Formula  System  Functional  Remark  Result
reaction Rh(acac)(CO)2* → Rh(CO)2* + acac* on Rh(111) precovered with 10.2 H per nm²  1.57 nm² cell, acac: acetylacetonate  harmonic transition-state theory on rev-vdW-DF2  this method missed its lab check on clean surfaces' barriers; the barrier may be too high, as the path starts above the reactants' lowest state; may be too fast, as any rise to the separated fragments isn't counted  log10 of the forward rate constant in s⁻¹ (200 °C) -1.0; log10 of the forward rate constant in s⁻¹ (300 °C) 1.5; log10 of the forward rate constant in s⁻¹ (400 °C) 3.2; log10 of the reaction probability per collision from the gas (300 °C, if the layer doesn't block it) 0.0
the reaction Ir(C2H4)2(Cp)* + O* → Ir(C2H4)2* + cyclo[CH(O)CHCHCHCH]* on Ir(211)  -  harmonic transition-state theory on optB88-vdW//rev-vdW-DF2  the same calculation in rev-vdW-DF2 missed its lab check on barriers; only an estimate, as no saddle converged  log10 of the forward rate constant in s⁻¹ (200 °C, per site at unit coverages) 4.6; log10 of the forward rate constant in s⁻¹ (300 °C, per site at unit coverages) 6.6; log10 of the forward rate constant in s⁻¹ (400 °C, per site at unit coverages) 8.0; log10 of the backward rate constant in s⁻¹ (300 °C, per site at unit coverages) -4.1
reaction Ru(CH3)Cp(CO)2* + H* → RuCp(CO)2* + CH4* on Ru(0001)  -  harmonic transition-state theory on r²SCAN+rVV10//rev-vdW-DF2  the same calculation in rev-vdW-DF2 missed its lab check on barriers; the path may rise further; only an estimate, as no saddle converged  log10 of the forward rate constant in s⁻¹ (200 °C, per site at unit coverages) -1.2; log10 of the forward rate constant in s⁻¹ (300 °C, per site at unit coverages) 1.4; log10 of the forward rate constant in s⁻¹ (400 °C, per site at unit coverages) 3.2; log10 of the backward rate constant in s⁻¹ (300 °C, per site at unit coverages) -7.3
H-transfer step from adsorbed CH3CHCH to the Mo(321) surface, CH3CHCH* → CH3CCH* + H*  -  harmonic transition-state theory on RPBE//rev-vdW-DF2  no saddle was found on the path  log10 of the forward rate constant in s⁻¹ (200 °C) 13.0; log10 of the forward rate constant in s⁻¹ (300 °C) 13.1; log10 of the forward rate constant in s⁻¹ (400 °C) 13.1; log10 of the backward rate constant in s⁻¹ (300 °C, per site at unit coverages) 0.9